Within r²SCAN+rVV10, H2 on fluorinated α-Al2O3(0001) with 15.3 bridging F/nm² (coverage 0.73 × 10¹⁴ cm⁻², molecular state) is found to have a surface deformation energy of 0.00 eV, a deformation energy of the adsorbate of 0.00 eV, an interaction energy of the deformed adsorbate and surface of -0.04 eV, a ΔEc,nl on adsorption (nonlocal dispersion term) of -0.03 eV, a change in zero-point energy upon adsorption of 0.03 eV and a highest harmonic wavenumber of the adsorbate of 4415 cm⁻¹.

tBuCOOH adsorbed on bare Ru(0001) (coverage 0.99 × 10¹⁴ cm⁻², molecular state) was studied in r²SCAN+rVV10, where its surface deformation energy equals 0.05 eV, its deformation energy of the adsorbate equals 0.14 eV, its interaction energy of the deformed adsorbate and surface equals -1.46 eV and its ΔEc,nl on adsorption (nonlocal dispersion term) equals -0.44 eV.

Within r²SCAN+rVV10, AlMe3 adsorbed on bare MgO(100) (coverage 0.71 per nm², intact) is found to have a surface deformation energy of 0.39 eV, a deformation energy of the adsorbate of 0.61 eV, an interaction energy of the deformed adsorbate and surface of -3.03 eV and a ΔEc,nl on adsorption (nonlocal dispersion term) of -0.37 eV.

Within r²SCAN+rVV10, Hf(OMe)4 adsorbed on amorphous SiO2 with 2.1 OSiMe3 and 2.1 OH per nm² (coverage 0.69 × 10¹⁴ cm⁻², molecular state) (remark: one small patch, and a learned potential made the glass; the surface is metastable, as it has a lower form; at best metastable, as a reacted form is lower in r2SCAN+rVV10) is found to have a surface deformation energy of 0.19 eV, a deformation energy of the adsorbate of 0.54 eV, an interaction energy of the deformed adsorbate and surface of -1.98 eV and a ΔEc,nl on adsorption (nonlocal dispersion term) of -0.76 eV.

Within r²SCAN+rVV10, the H2O adsorption complex on fully NH-terminated TiN(111), the NH sitting in the following N layer positions (coverage 1.08 × 10¹⁴ cm⁻², molecular state) (remark: an idealized termination) is found to have a surface deformation energy of 0.05 eV, a deformation energy of the adsorbate of 0.00 eV, an interaction energy of the deformed adsorbate and surface of -0.38 eV, a ΔEc,nl on adsorption (nonlocal dispersion term) of -0.10 eV, a change in zero-point energy upon adsorption of 0.06 eV and a highest harmonic wavenumber of the adsorbate of 3859 cm⁻¹.

HCOOH on Si(111) terminated by one CH3 group per surface Si atom (coverage 0.87 × 10¹⁴ cm⁻², molecular state) was studied in r²SCAN+rVV10, where its surface deformation energy equals 0.01 eV, its deformation energy of the adsorbate equals 0.00 eV, its interaction energy of the deformed adsorbate and surface equals -0.24 eV, its ΔEc,nl on adsorption (nonlocal dispersion term) equals -0.10 eV, its change in zero-point energy upon adsorption equals 0.02 eV and its highest harmonic wavenumber of the adsorbate equals 3592 cm⁻¹.

adsorbed RuO4 on an isolated S-deficient MoS2 monolayer, one out of every 16 upper-face S atoms being absent (coverage 0.72 × 10¹⁴ cm⁻², molecular state) was studied in r²SCAN+rVV10 (remark: at best metastable, as a reacted form is lower in r2SCAN+rVV10), where its surface deformation energy equals 0.00 eV, its deformation energy of the adsorbate equals 0.01 eV, its interaction energy of the deformed adsorbate and surface equals -0.46 eV, its ΔEc,nl on adsorption (nonlocal dispersion term) equals -0.28 eV, its change in zero-point energy upon adsorption equals 0.00 eV and its highest harmonic wavenumber of the adsorbate equals 977 cm⁻¹.

Within r²SCAN+rVV10, O3 on aminated m-HfO2(001) (3.8 bridging NH2 and 3.8 bridging OH per nm²) (coverage 0.95 × 10¹⁴ cm⁻², molecular state) (remark: the surface is metastable, as it has a lower form; at best metastable, as a reacted form is lower in r2SCAN+rVV10; a bond of the surface opens) is found to have a surface deformation energy of 2.06 eV, a deformation energy of the adsorbate of 1.18 eV, an interaction energy of the deformed adsorbate and surface of -4.48 eV, a ΔEc,nl on adsorption (nonlocal dispersion term) of -0.18 eV, a change in zero-point energy upon adsorption of 0.07 eV and a highest harmonic wavenumber of the adsorbate of 976 cm⁻¹.

HF adsorbed on bare W(110) (coverage 0.88 per nm², intact) was studied in r²SCAN+rVV10 (remark: at best metastable, as a reacted form is lower in r2SCAN+rVV10), where its surface deformation energy equals 0.03 eV, its deformation energy of the adsorbate equals 0.04 eV, its interaction energy of the deformed adsorbate and surface equals -0.48 eV, its ΔEc,nl on adsorption (nonlocal dispersion term) equals -0.11 eV, its change in zero-point energy upon adsorption equals 0.02 eV and its highest harmonic wavenumber of the adsorbate equals 3318 cm⁻¹.

Within r²SCAN+rVV10, butanal adsorbed on Mo(110), with half a layer of O in threefold hollows (2×1) (coverage 0.89 × 10¹⁴ cm⁻², molecular state) is found to have a surface deformation energy of 0.22 eV, a deformation energy of the adsorbate of 2.07 eV, an interaction energy of the deformed adsorbate and surface of -3.98 eV and a ΔEc,nl on adsorption (nonlocal dispersion term) of -0.50 eV.

Within r²SCAN+rVV10, β-phase Si3N4(0001) with 6.0 OH and 6.0 NH per square nanometre and CO adsorbed on it (coverage 0.67 × 10¹⁴ cm⁻², molecular state) (remark: the surface is metastable, as it has a lower form) is found to have a surface deformation energy of 0.02 eV, a deformation energy of the adsorbate of 0.00 eV, an interaction energy of the deformed adsorbate and surface of -0.21 eV, a ΔEc,nl on adsorption (nonlocal dispersion term) of -0.08 eV, a change in zero-point energy upon adsorption of 0.02 eV and a highest harmonic wavenumber of the adsorbate of 2208 cm⁻¹.

Within r²SCAN+rVV10, Zr(NMe2)4 adsorbed on bare bixbyite Y2O3(111) (coverage 0.52 per nm², intact) is found to have a surface deformation energy of 0.96 eV, a deformation energy of the adsorbate of 2.38 eV, an interaction energy of the deformed adsorbate and surface of -6.67 eV and a ΔEc,nl on adsorption (nonlocal dispersion term) of -0.96 eV.

AlMe2(OiPr) adsorbed on Ge(100)-(2×1), with one H on each dimer atom (coverage 0.78 × 10¹⁴ cm⁻², molecular state) was studied in r²SCAN+rVV10 (remark: at best metastable, as a reacted form is lower in r2SCAN+rVV10), where its surface deformation energy equals 0.03 eV, its deformation energy of the adsorbate equals 0.06 eV, its interaction energy of the deformed adsorbate and surface equals -0.71 eV and its ΔEc,nl on adsorption (nonlocal dispersion term) equals -0.39 eV.

CH4 adsorbed on bare bixbyite-structured In2O3(111) (coverage 0.56 × 10¹⁴ cm⁻², molecular state) was studied in r²SCAN+rVV10, where its surface deformation energy equals 0.00 eV, its deformation energy of the adsorbate equals 0.00 eV, its interaction energy of the deformed adsorbate and surface equals -0.32 eV, its ΔEc,nl on adsorption (nonlocal dispersion term) equals -0.14 eV, its change in zero-point energy upon adsorption equals 0.03 eV and its highest harmonic wavenumber of the adsorbate equals 3141 cm⁻¹.

NbCl5 adsorbed on hydroxylated monoclinic ZrO2(-111), with 4.5 bridging OH per nm² (coverage 0.75 per nm², intact) was studied in r²SCAN+rVV10 (remark: a bond of the surface opens), where its surface deformation energy equals 3.03 eV, its deformation energy of the adsorbate equals 1.59 eV, its interaction energy of the deformed adsorbate and surface equals -7.52 eV, its ΔEc,nl on adsorption (nonlocal dispersion term) equals -0.63 eV, its change in zero-point energy upon adsorption equals 0.02 eV and its highest harmonic wavenumber of the adsorbate equals 390 cm⁻¹.

AlMe2Cl adsorbed on hydroxylated anatase TiO2(001), with 4.7 terminal OH per nm² (coverage 0.78 × 10¹⁴ cm⁻², molecular state) was studied in r²SCAN+rVV10 (remark: the real surface's reconstruction is left out; at best metastable, as a reacted form is lower in r2SCAN+rVV10), where its surface deformation energy equals 0.39 eV, its deformation energy of the adsorbate equals 0.43 eV, its interaction energy of the deformed adsorbate and surface equals -2.49 eV and its ΔEc,nl on adsorption (nonlocal dispersion term) equals -0.28 eV.

Within r²SCAN+rVV10, H2O2/fluorinated β-Ga2O3(010) (F_t 2.9 nm⁻², F_br 8.7 nm⁻²) (coverage 0.73 × 10¹⁴ cm⁻², molecular state) (remark: the surface is metastable, as it has a lower form; a bond of the surface opens) is found to have a surface deformation energy of 1.17 eV, a deformation energy of the adsorbate of 0.23 eV, an interaction energy of the deformed adsorbate and surface of -3.01 eV, a ΔEc,nl on adsorption (nonlocal dispersion term) of -0.18 eV, a change in zero-point energy upon adsorption of 0.06 eV and a highest harmonic wavenumber of the adsorbate of 3446 cm⁻¹.

Within r²SCAN+rVV10, F2 adsorbate on hydroxylated rutile SnO2(110) with surface densities of 4.7 nm⁻² terminal OH and 4.7 nm⁻² bridging OH (coverage 0.78 × 10¹⁴ cm⁻², molecular state) (remark: at best metastable, as a reacted form is lower in r2SCAN+rVV10) is found to have a surface deformation energy of 0.06 eV, a deformation energy of the adsorbate of 0.15 eV, an interaction energy of the deformed adsorbate and surface of -0.52 eV, a ΔEc,nl on adsorption (nonlocal dispersion term) of -0.10 eV, a change in zero-point energy upon adsorption of 0.02 eV and a highest harmonic wavenumber of the adsorbate of 671 cm⁻¹.

EtSH adsorbed on Ir(111), with a quarter layer of O in fcc hollows (2×2) (coverage 0.98 per nm², intact) was studied in r²SCAN+rVV10, where its surface deformation energy equals 0.14 eV, its deformation energy of the adsorbate equals 0.03 eV, its interaction energy of the deformed adsorbate and surface equals -2.04 eV and its ΔEc,nl on adsorption (nonlocal dispersion term) equals -0.41 eV.

Within r²SCAN+rVV10, SiH2Cl2 adsorption on AlN(0001) covered by NH2 on 0.75 and NH3 on 0.25 of the top Al atoms (coverage 1.00 × 10¹⁴ cm⁻², molecular state) (remark: the slab has an unscreened polarization field) is found to have a surface deformation energy of 0.01 eV, a deformation energy of the adsorbate of 0.00 eV, an interaction energy of the deformed adsorbate and surface of -0.37 eV, a ΔEc,nl on adsorption (nonlocal dispersion term) of -0.23 eV, a change in zero-point energy upon adsorption of 0.01 eV and a highest harmonic wavenumber of the adsorbate of 2284 cm⁻¹.

Within r²SCAN+rVV10, SiH4 adsorption on diamond(100)-(2 × 1) with both dimer atoms each bearing one H (coverage 0.99 × 10¹⁴ cm⁻², molecular state) is found to have a surface deformation energy of 0.00 eV, a deformation energy of the adsorbate of 0.00 eV, an interaction energy of the deformed adsorbate and surface of -0.17 eV, a ΔEc,nl on adsorption (nonlocal dispersion term) of -0.13 eV, a change in zero-point energy upon adsorption of 0.02 eV and a highest harmonic wavenumber of the adsorbate of 2237 cm⁻¹.

Within r²SCAN+rVV10, AlBr3 on the bare copper (111) surface (coverage 1.14 × 10¹⁴ cm⁻², molecular state) is found to have a surface deformation energy of 0.06 eV, a deformation energy of the adsorbate of 1.88 eV, an interaction energy of the deformed adsorbate and surface of -3.94 eV, a ΔEc,nl on adsorption (nonlocal dispersion term) of -0.58 eV, a change in zero-point energy upon adsorption of -0.01 eV and a highest harmonic wavenumber of the adsorbate of 450 cm⁻¹.

tBuOH adsorbed on Si0.5Ge0.5(100)-(2×1), with one H on each dimer atom (coverage 0.82 × 10¹⁴ cm⁻², molecular state) was studied in r²SCAN+rVV10 (remark: one random arrangement of the alloy; at best metastable, as a reacted form is lower in r2SCAN+rVV10), where its surface deformation energy equals 0.01 eV, its deformation energy of the adsorbate equals 0.00 eV, its interaction energy of the deformed adsorbate and surface equals -0.36 eV and its ΔEc,nl on adsorption (nonlocal dispersion term) equals -0.24 eV.

Within r²SCAN+rVV10, SnCl4 adsorbed on bare C54-TiSi2(001) (coverage 0.64 per nm², intact) (remark: partly dissociated, with a bond stretched by over 18%; the thin slab distorts; the surface is metastable, as it has a lower form; at best metastable, as a reacted form is lower in r2SCAN+rVV10) is found to have a surface deformation energy of 0.43 eV, a deformation energy of the adsorbate of 3.58 eV, an interaction energy of the deformed adsorbate and surface of -8.85 eV, a ΔEc,nl on adsorption (nonlocal dispersion term) of -0.49 eV, a change in zero-point energy upon adsorption of -0.01 eV and a highest harmonic wavenumber of the adsorbate of 328 cm⁻¹.

EtSH adsorbed on fluorinated wurtzite ZnO(10-10), with 11.9 F per nm² (coverage 0.75 × 10¹⁴ cm⁻², molecular state) was studied in r²SCAN+rVV10 (remark: the surface is metastable, as it has a lower form; a bond of the surface opens), where its surface deformation energy equals 0.88 eV, its deformation energy of the adsorbate equals 0.02 eV, its interaction energy of the deformed adsorbate and surface equals -2.06 eV and its ΔEc,nl on adsorption (nonlocal dispersion term) equals -0.22 eV.

Within r²SCAN+rVV10, HfBr4 on the bare cobalt (0001) surface (coverage 1.19 × 10¹⁴ cm⁻², molecular state) is found to have a surface deformation energy of 0.32 eV, a deformation energy of the adsorbate of 2.91 eV, an interaction energy of the deformed adsorbate and surface of -6.12 eV, a ΔEc,nl on adsorption (nonlocal dispersion term) of -0.96 eV, a change in zero-point energy upon adsorption of 0.00 eV and a highest harmonic wavenumber of the adsorbate of 200 cm⁻¹.